Computed values

SnTe (tin monotelluride) in Pm3̄m, no. 221 by DFT (r2SCAN) → median-to-maximum ratio of the plasma frequencies along the three principal axes 1, planar-surface α_s 38 %, luminous transmittance in daylight (200 nm film) 0.00 %, localized surface plasmon resonance quality factor −ε_1/ε_2 at 555 nm 0.00, R(555 nm) 56 %, reflectivity difference ΔR between polarisations at λ = 555 nm 0 points
BaCu2Ge in R-3m, spin-orbit: if heavy by DFT (r2SCAN) → r2SCAN resistivity of a square wire of width 8 nm at 300 K, including any spin-orbit correction 39.8 μΩ·cm
B2 ScAg in Pm-3m, (111) surface by DFT (r2SCAN) → E_vac − E_F 3.21 eV
CaBe2Ge2-type NdIr₂Si₂ by DFT (r2SCAN) → r2SCAN plasma frequency 4.16 eV, ρ(300 K) for 8 nm × 8 nm wire from r2SCAN 41.7 μΩ·cm, ρ_ph(77 K) from Ziman's formula with r2SCAN 7.03 μΩ·cm, Drude mean free time of electrons at 300 K from the r2SCAN functional 7.0 fs, r2SCAN phonon-limited TCR at 300 K 0.365 % per K, maximum-to-minimum directional resistivity ratio from the r²SCAN functional 3.72
CaFe2O4-type BaGd₂O₄ by DFT (r2SCAN) → density 7.57 g/cm³, formation energy with respect to competing phases -32 meV atom⁻¹, cohesion energy 6.54 eV atom⁻¹
V₂In in I4/mmm, no. 139 by r²SCAN+rVV10 → V/N 16.1 A^3/atom
Hg2WO4 in C2/c, (13-1) surface by r²SCAN+U → surface energy 0.34 J/m²
MgCdSi2P4 in I-4, (100) surface by DFT (r2SCAN) → surface energy 1.19 J/m²
CuBe₂GaSe₄ in I4̄2m, no. 121, (101) facet by r²SCAN+rVV10 → surface energy 0.74 J/m²
Y₆Te₂S in P2₁/c, no. 14 by DFT (r2SCAN) → V/N 28.3 A^3/atom
Zr₂O in P312, no. 149 by Meep, on r²SCAN → 365 nm extinction ratio as a wire-grid polarizer 27.2 dB, wire-grid transmittance T at λ = 365 nm 65 %
Ho4Sb3Te in Pmmm by DFT (r2SCAN) → ρ(300 K) 20.3 μΩ·cm
SrCaZn₃ in Cmcm, no. 63 by r²SCAN+rVV10 → B_0 31 GPa
D019 trititanium aluminide, (303̄1) facet by DFT (r2SCAN) → E_vac − E_F 3.88 eV
CaMg₄Au₂ in P4₂/mnm, no. 136, (221) facet by DFT (r2SCAN) → surface energy 0.83 J/m²
Ga₂TiO₅ in Cmcm, no. 63 by r²SCAN+rVV10 with independent particles and HSE06's gap, at 589 nm → double refraction at 589 nm (if that is longer than the direct-gap wavelength) 0.054, refractive index n at 589 nm (below the direct band gap) 2.05